## monoclinic hafnium(IV) oxide, complex formed by Ca at the Hf position and S at the O position (CaHf–SO), charge 0, on the O site with 3 Hf at 2.04 to 2.14 Å, atom: O with 1 S at 1.70 Å, 2 Hf at 2.11 to 2.44 Å and 1 Ca at 2.24 Å, 1.7 Å from the defect
PBEsol ΔSCF on r2SCAN geometries results
remark: such values missed their lab check
O 1s XPS chemical shift vs. the equivalent site in the defect-free crystal: 1.56 eV
O 1s XPS chemical shift vs. the mean of all oxygen sites in the defect-free crystal: 1.32 eV